DFT results

r2SCAN with HSE06 band edges predicts that substitutional N on the Se site (N$_{Se}$) in Rh$_2$ZnSe$_4$ in #227 (at the defect's most favorable μ limit) has a formation energy for E$_F$ in the middle of the band gap of 3.68 eV. DFT-HSE06 predicts that the N-Ga pair (N$_{O}$–Ga$_{Sn}$) in tetragonal rutile tin dioxide (remark: Ga_Sn–N_O(+3) has rearranged away from the named sites; N_O(+4) may not be converged; the host may rearrange around N_O(+4)) has a binding energy E$_b$ (> 0 is attractive) for (Ga$_{Sn}$-N$_{O}$)$^{•••}$ formed from Ga$_{Sn}$′ + N$_{O}^{••••}$ of 3.89 eV. DFT-r2SCAN predicts that LaPS in #62 has an E$_{hull}$ of 0.0 meV atom⁻¹, a cohesive energy (E$_{coh}$) of 5.33 eV/atom and a calculated density of 4.78 g/cm³. r2SCAN with HSE06 band edges gives the Mg vacancy (Vac$_{Mg}$) in maricite-type VMgAgO$_4$ (remark: further charges may be stable) a number of unpaired electrons per defect of charge -1 of 1 and a number of unpaired electrons per defect of charge -2 of 0.00. r2SCAN+U gives the (10$\bar{1}$4) surface of PtMn$_2$Ba$_3$O$_9$ in #166 (half a plane of Mn$_2$O$_2$ termination above 2 O) an atom-projected moment m of the Mn atoms closest to the surface of 2.37 μB. DFT-r2SCAN gives the (110) surface of half-Heusler PdScSb (PdScSb termination above PdScSb) a surface energy σ of 1.32 J/m². DFT-r2SCAN gives the (100) surface of Rh$_5$MnSc$_2$B$_2$ in #127 (Rh termination above B) a work function φ of 4.31 eV. DFT-HSE06 gives substitutional S on the F site (S$_{F}$) in SnPF$_7$ in #1 (1a (0.03, 0.95, 0.43)) (remark: further charges may be stable) an E(3+/2+) - E$_{VBM}$ of 1.22 eV, an E$_{CBM}$ - E(3+/2+) of 5.02 eV, an E(2+/+) - E$_{VBM}$ of 1.36 eV, an E$_{CBM}$ - E(2+/+) of 4.89 eV, an E(+/0) - E$_{VBM}$ of 1.92 eV and an E$_{CBM}$ - E(+/0) of 4.32 eV. r2SCAN+rVV10 predicts that the (10-1) surface of Ba5CaTe6 in C2/m (ending in Te over Ba5CaTe4) has a computed energy gap at the surface of 1.88 eV. DD-RSH-CAM predicts that substitutional N on the Se site (N$_{Se}$) in Hg$_3$Se$_2$Cl$_2$ in #199 has an E(3+/2+) - E$_{VBM}$ of 0.37 eV, an E$_{CBM}$ - E(3+/2+) of 3.17 eV, an E(0/−) - E$_{VBM}$ of 2.42 eV and an E$_{CBM}$ - E(0/−) of 1.12 eV. DFT-HSE06 predicts that substitutional Mo on the vanadium site (Mo$_{V}$) in VBiCa$_2$O$_6$ in #36 has an E(+/0) - E$_{VBM}$ of 2.88 eV, an E$_{CBM}$ - E(+/0) of 1.32 eV, an E(0/−) - E$_{VBM}$ of 3.77 eV and an E$_{CBM}$ - E(0/−) of 0.44 eV. RPA+ on HSE06's orbitals gives F migration by the vacancy mechanism in La2O3 (hexagonal, on O's site, paired with a vacancy of O, charge +1) (remark: At the highest saddle the closed shell isn't the lowest electronic state; In r2SCAN a state with 2 unpaired electrons is lower at the lowest form or the saddle, and no path was calculated in it; this method missed its lab check) an E$_{mig}$ (within the (0 0 1) plane) of 1.95 eV. r2SCAN with HSE06 band edges predicts that an O self-interstitial (O$_{i}$) in BaTi$_5$O$_{11}$ (barium pentatitanate) in #14 (remark: further charges may be stable) has an E$_{ZPL}$ (hole capture, initial charge -2) of 2.25 eV, a relaxation energy E$_{rel}$ (hole capture, initial charge -2) of 1.12 eV, a mean phonon energy ħω for hole capture at q = -2 of 53 meV, a lower-bound estimate of the Huang–Rhys parameter S for hole trapping in charge state -2 of 21.0, a crossing-point barrier for nonradiative multiphonon hole capture by the center in charge state -2 of 0.28 eV and a luminescence peak if a centre of charge -2 captures a hole radiatively of 1.12 eV. DFT-r2SCAN predicts that the (110) surface of BeZnSe$_2$ in #33 (Se termination above Be, from the bulk band edges) has an electron affinity of 2.85 eV. DFT-HSE06 predicts that the vacancy-Mg pair (V$_{Zn}$–Mg$_{Zn}$) in InGaZnO$_4$ (IGZO) in #10 (ordered mixed crystal) has a binding energy E$_b$ (> 0 is attractive) for Fermi level in the middle of the gap of 0.05 eV and a binding energy E$_b$ (> 0 is attractive) for Fermi level at the conduction band minimum of 0.05 eV. r2SCAN+rVV10 with HSE06 band edges gives a Se self-interstitial (Se$_{i}$) in ordered GeTe$_{0.5}$Se$_{0.5}$ in #6 (remark: further charges may be stable) an E(0/2−) - E$_{VBM}$ of 0.16 eV and an E$_{CBM}$ - E(0/2−) of 0.04 eV.